Simulation summary

Compound	System	Theory	Remark	Result
AsH3 adsorbed on the Mo(110)(2×1)-O surface with O in threefold hollows at 1/2 ML	intact molecule, surface coverage 0.89 nm^-2	RPBE	not checked against measurements; at best metastable, as a reacted form is lower in r2SCAN+rVV10	binding energy to the surface (negative if bound) -0.20 eV
adsorbed MoCl5 on a dried amorphous SiO2 surface having strained, exposed Si atoms and 1.4 free OH groups per nm²	intact molecule, surface coverage 0.69 nm^-2	r²SCAN+rVV10	this method missed its lab check; one small patch, and a learned potential made the glass; the surface is metastable, as it has a lower form; at best metastable, as a reacted form is lower in r2SCAN+rVV10	binding energy to the surface (negative if bound) -0.96 eV
CO2 adsorbed on TiN(111) with a full monolayer of NH at the next N lattice sites	intact molecule, surface coverage 1.08 nm^-2	rev-vdW-DF2	not checked against measurements; an idealized termination; at best metastable, as a reacted form is lower in r2SCAN+rVV10	binding energy to the surface (negative if bound) -0.15 eV
HfF4 on a (2×2)-O overlayer at hcp hollows on Ru(0001), θ_O = 1/4 ML	intact molecule, surface coverage 0.99 nm^-2	vdW-DF2	not checked against measurements	binding energy to the surface (negative if bound) -1.05 eV
SiH4 adsorbed on amorphous Si3N4 (NH2: 4.3 nm⁻², NH: 4.3 nm⁻²)	intact molecule, surface coverage 0.86 nm^-2	rev-vdW-DF2//r²SCAN+rVV10	not checked against measurements; one small patch, and a learned potential made the glass; the surface is metastable, as it has a lower form	binding energy to the surface (negative if bound) -0.34 eV
NF3 adsorbate on a fluorinated α-Al2O3(0001) slab, 15.3 bridging F atoms/nm²	intact molecule, surface coverage 0.73 nm^-2	HSE06-D3//r²SCAN+rVV10	not checked against measurements	binding energy to the surface (negative if bound) -0.12 eV
SiH3(NMe2) adsorbed on Ge(100)-(2×1), with one H on each dimer atom	intact molecule, surface coverage 0.78 nm^-2	r²SCAN+rVV10	not checked against measurements	binding energy to the surface (negative if bound) -0.37 eV
Hacac* on Ir(211)	Hacac: acetylacetone (enol)	optB88-vdW//rev-vdW-DF2	the same calculation in rev-vdW-DF2 missed its lab check	ΔE_ads (negative for stable adsorption) -2.27 eV; ΔE_form with CH4, H2O and H2 gases as the energy reference 2.96 eV